compound & system & theory & remark & result \\
\hline
the reaction cyclo[CH2CH2CH2CH2CH]* → cyclo[CH2CH2CH2CHCH]* + H* on Ir(100) & - & RPBE//rev-vdW-DF2 & not checked against measurements & reaction energy at infinite separation of the adsorbed species -0.45 eV \\
amorphous indium gallium zinc oxide with an atomic ratio of In:Ga:Zn = 1:3:2 & O atom (neighbours Ga at 1.85 Å (which has 4 O), Zn at 1.93 Å (4 O), In at 2.12 Å (4 O); 2.63 Å from the defect) at an O vacancy (charge +2; the missing O was bonded to 2 Ga; nearest metals Ga at 1.6 Å, Ga at 2.7 Å, Zn at 2.8 Å, Ga at 3.1 Å and In at 3.5 Å) & r²SCAN with half a core hole & such values missed their lab check; a learned potential made the glass; includes a lasting rearrangement of the glass & O K-edge XAS onset shift vs. the same atom in the defect-free structure -0.16 eV; centre-of-gravity shift of the O K-edge absorption spectrum with respect to the same atom in the defect-free cell -0.20 eV \\
Se-doped BAs (F-43m, 6.25% of As sites substituted, 2.3×10²¹ cm⁻³) & periodic array of neutral dopants, at the undoped r2SCAN lattice, no spin-orbit coupling & HSE06 on r²SCAN geometries & not checked against measurements & v$_{doped}$/v$_{undoped}$ (band velocity at the Fermi surface, supercell folding corrected) 0.99; Bloch spectral weight of the unfolded band at the Fermi level E$_{F}$ 90 %; relative Se weight in the band's Fermi-surface states 8.3 %; contribution of the replaced host atom to the band at the Fermi surface before doping 3.5 % \\
4-atom Al cluster on bare C54-TiSi$_{2}$(001) & unreacted with the surface & DFT-PBEsol & the same calculation in r2SCAN+rVV10 missed its lab check; the thin slab distorts; the surface is metastable, as it has a lower form & relative energy of the upright or heaped isomer with respect to the flat-lying isomer 1.30 eV \\